Computed values

- NiSi in Pmmm: SevenNet-l3i5 (machine-learned potential) (remark: doubtful) energy relative to the Pmmn order 147.3 meV/atom
- Au2SnBi in Cm: GGA-PBEsol energy relative to the Pmmn order 7.442 meV/atom
- RbKC₂ in Pmm2: GGA-PBEsol energy relative to the Pmmn order 32.03 meV/atom
- TeSeO₄ in Pmm2: PBEsol+D3(BJ) (remark: doubtful: it includes the strain energy of another functional's geometry) energy relative to the Pmmn order 8.114 meV/atom
- Nb₄MnRu in Amm2: MACE-MPA-0 (machine-learned potential) energy relative to the Pmmn order 4.211 meV/atom
- La₂AsSe in Fmmm: r²SCAN+SOC (remark: doubtful: it includes the strain energy of another functional's geometry) energy relative to the Pmmn order -1.930 meV/atom
- NbMoSe₄ in Pmma: r²SCAN (remark: doubtful: it includes the strain energy of another functional's geometry) energy relative to the Pmmn order 0.561 meV/atom
- Mg₂SSe in P4/mmm: r²SCAN energy relative to the Pmmn order 10.45 meV/atom
- Pt2GeSn in Fdd2: OFR2 (remark: doubtful: it includes the strain energy of another functional's geometry) energy relative to the Pmmn order 10.99 meV/atom